Calculated properties

With r2SCAN, we obtain for Sr substituting for La in La2NiAl4Ge2 [I4/mmm] (1 in 8) an a-axis length of 4.261 Å, a lattice parameter c of 20.05 Å, an average distance from the impurity site to the 9 nearest atoms of 3.196 Å and a per-atom volume change ΔV/V0 of 0.215 %. Calculations on Pd substituting for Al in A15 Nb3Al [Pm-3n] (1 in 16) with r2SCAN yield a near-Fermi-level density of states (DOS, window half-width ≈ 0.4 eV) of 1.144 states/eV per atom. Calculations on Cu₂LaSi₂ [Fmmm, #69] with rev-vdW-DF2 yield a near-Fermi-level density of states (DOS, window half-width ≈ 0.4 eV) of 0.281 states/eV per atom. Calculations on a Vac(Ga)× center (site 1 of 2) in Al₃As₆BGa₂ [Pm, #6] (simulation box of 24 atoms) with r2SCAN (remark: doubtful: the cell, or its vacuum, may be too small for this result) yield a mean outward NN displacement Δr around the defect of 0.110 Å and a max. displacement of host atoms of 0.636 Å. With r2SCAN, we obtain for a Vac(Si)× center in CoSiZr₂ [Pmc2₁, #26] (simulation box of 32 atoms) a mean outward NN displacement Δr around the defect of -0.029 Å and a max. displacement of host atoms of 0.187 Å. With HISS, we obtain for In4TeS3 [Pm] (remark: doubtful: the k-points may have missed a band edge, or a crossing of bands) a calculated maximum bandgap in the neighbourhood of the Fermi energy of 2.120 eV and a calculated HOMO-LUMO energy gap ΔEHL of 2.120 eV. With rVV10, we obtain for H₄HfS₄Zr [C2/m, #12] (remark: doubtful) a harmonic average of the effective mass of holes over crystal directions of 0.404 m_e. Calculations on a (11-20)-oriented surface of CGe₆Si [R3m, #160] (3.8 Å thin film) with HISS (remark: doubtful: this k-mesh is coarse for a metal) yield an electron affinity χ of 4.3 eV.